Simulation summary

crystal, symmetry, system, functional, remark, result
Li4TaNb3O12, R3, V on Ta's site, "r2SCAN, against HSE06's band edges", -, donor level below the CBM 3.87 eV; acceptor energy level EA measured from the top of the valence band 3.54 eV; depth of the deepest CTL from the closest band edge 1.50 eV; defect PL peak position 2.43 eV; classical carrier capture barrier ΔEb 1.33 eV
tetragonal red lead, -, Na interstitial (Naᵢ), a hydrogen-like model (on r2SCAN's band mass), a hydrogen-like estimate, donor level below the CBM 0.02 eV; depth of the deepest CTL from the closest band edge 0.02 eV
Hf2ON2, P1, interstitial S, "r2SCAN, against HSE06's band edges", -, donor level below the CBM 1.82 eV; acceptor energy level EA measured from the top of the valence band 1.80 eV; depth of the deepest CTL from the closest band edge 1.28 eV
Sr4Ti3O10, I4/mmm, Ga on Ti's site, "r2SCAN, against HSE06's band edges", -, donor level below the CBM 3.02 eV; acceptor energy level EA measured from the top of the valence band 0.47 eV; depth of the deepest CTL from the closest band edge 0.47 eV
LuAG (LuAG), -, interstitial Lu (Luᵢ), "r2SCAN, against HSE06's band edges", -, donor level below the CBM 0.66 eV; acceptor energy level EA measured from the top of the valence band 5.98 eV; depth of the deepest CTL from the closest band edge 2.23 eV
hatchite (TlAgPbAs₂S₅), -, As-site Pd (Pd_As), "r2SCAN+rVV10, against HSE06's band edges", -, donor level below the CBM 1.68 eV; acceptor energy level EA measured from the top of the valence band 0.84 eV; depth of the deepest CTL from the closest band edge 0.84 eV
CdI2-type SiS2, P-3m1, interstitial Li, a hydrogen-like model (on r2SCAN+rVV10's band mass), a hydrogen-like estimate, donor level below the CBM 0.06 eV; depth of the deepest CTL from the closest band edge 0.06 eV
copper beryllium gallium sulfide CuBe₂GaS₄, I-42m, Ga-site Mn (Mn_Ga), "r2SCAN, against HSE06's band edges", -, donor level below the CBM 2.82 eV; acceptor energy level EA measured from the top of the valence band 1.10 eV; depth of the deepest CTL from the closest band edge 1.10 eV